DFT results

Compound & Space group & System & Theory & Shear modulus [GPa] & Elastic modulus [GPa] \\
\hline
CeBeN2 & I-42d & - & r2SCAN & 60.9 & 162 \\
LaAu2 & P-62m & - & r2SCAN & 23 & 63 \\
GdNiPb & Pnma & - & r2SCAN & 36 & 95 \\
TlTaOCl4 & C2 & - & r2SCAN+rVV10 & 17 & 41 \\
KAu3Tl2As2 & R-3m & - & r2SCAN+rVV10 & 6 & 17 \\
Cr2SiO5 & I41/amd & - & r2SCAN & 113.8 & 289 \\
LaCoSn2 & Cmcm & - & r2SCAN & 35 & 93 \\
LiNpO4 & C2/m & non-spin-polarized & r2SCAN & 38 & 95 \\
CeNiP & P63/mmc & - & r2SCAN & 64 & 161 \\
BaB2Se4 & I4/m & - & r2SCAN & 9 & 23 \\
Ta9H7 & Imm2 & - & r2SCAN & 71 & 192 \\
Cu4TiS4 & I-42m & non-spin-polarized & r2SCAN & 40 & 103 \\
AlSbO4 & P-421m & - & r2SCAN & 132 & 329 \\
Rb2Te3 & Pnma & - & r2SCAN+rVV10 & 8 & 21 \\
tetragonal PdO & P42/mmc & non-spin-polarized & r2SCAN & 36 & 102 \\
GdMgAu2 & Fm-3m & - & r2SCAN+rVV10 & 8 & 24 \\
CsMg3CdBi3 & Pmm2 & - & r2SCAN+rVV10 & 15.5 & 38.4 \\
V3Cr3Si2 & R32 & - & r2SCAN & 151 & 374 \\
SrEuCo4P4 & P4/mmm & - & r2SCAN & 49 & 125 \\
ErB2C2 & P4/mbm & - & PBE & 126.2 & 308 \\
RbLiSb2O6 & R-3 & - & r2SCAN+rVV10 & 45 & 114 \\
KAg3Se2 & C2/m & - & r2SCAN+rVV10 & 13 & 36 \\
EuBeSi & P63/mmc & - & r2SCAN & 60.2 & 138 \\
C14 MgIr2 & - & - & r2SCAN & 63 & 173 \\